DFT results

We ran r2SCAN+rVV10 on the etch step (*Si)2(*SiH)SiH + H2O(g) + NH3(g) → (*Si)2(*SiH)Si(OH) + H2(g) + NH3(g) (H2O replacing H, with NH3 as the proton's relay) on H-terminated Si(100)-(2×1), one H per dimer atom (periodic surface cell, 1.18 nm² in area) (remark: this method missed its lab check on barriers; the saddle may be that of another motion) and found that its activation barrier relative to the adsorbed state is 0.66 eV, its apparent activation barrier relative to the separated reactants is -0.03 eV, its backward barrier from the adsorbed product state is 0.95 eV and its overall activation energy with desorption included, taken as the largest climb from any state to a later one is 0.66 eV.

When the etch step (*Ge)(*GeH)(*Si)Si(OH) + HBr(g) → (*Ge)(*GeH)(*Si)SiBr + H2O(g) (HBr replacing OH) on Si$_{0.5}$Ge$_{0.5}$(100) with Si–OH and Ge–H on every dimer, alternating between the two sides of the row (scission of the 1.66 Å bond at the Si center initially coordinated by one O (1.66 Å), one Si (2.36 Å) and two Ge (2.40, 2.47 Å), 1.22 nm² cell) is calculated with r2SCAN+rVV10 (remark: this method missed its lab check on barriers; one random arrangement of the alloy), the activation barrier relative to the adsorbed reactants is 0.65 eV, the transition state energy E$_{TS}$ referenced to the free reactants is 0.19 eV and the backward barrier from the surface-bound products is 0.90 eV.

We ran rev-vdW-DF2//r2SCAN+rVV10 on the etch step (*O)2SiF2 + H2O(g) → (*O)SiF2(OH) + *OH (H2O breaking the Si-O back bond) on α-quartz SiO2(0001) with 9.7 F per nm² (1.44 nm² cell) (remark: r2SCAN+rVV10 missed its lab check on barriers; a higher saddle may lie on the way) and found that its activation barrier relative to the adsorbed reactants is 1.06 eV, its transition state energy E$_{TS}$ referenced to the free reactants is 0.78 eV and its backward activation energy E$_{a}$,b is 0.93 eV.

We ran r2SCAN+rVV10 on the reaction GeH4 → GeH3* + H* (with the H going to the surface's N, opening one of the surface's Si-N bonds) on a-Si$_{3}$N$_{4}$ with an areal density of 4.3 per nm² for NH$_{2}$ and 4.3 per nm² for NH (1.16 nm² of surface per supercell) (remark: this method missed its lab check on barriers; its edge-sharing tetrahedra may be unusually reactive; one patch of a glass that a learned potential made; the slab has a lower form) and found that its activation energy from the adsorbed state is 1.04 eV and its ΔE$_{TS}$ (vs. separated reactants) is 0.70 eV.